Computed values

When CHCHCHCH* dissociation to CHCHCHC* + H* at the (110) surface of molybdenum is calculated with optB88-vdW//rev-vdW-DF2 (remark: not checked against measurements), the ΔrE for separately adsorbed species is -0.37 eV. We ran optB88-vdW//rev-vdW-DF2 on the reaction Ru(Me-amd)2(CO)* → Ru(Me-amd)2* + CO* on Ru(10-15) (Me-amd: N,N'-dimethylacetamidinate) (remark: this method puts whole depositions too far uphill) and found that its ΔrE for separately adsorbed species is -0.26 eV.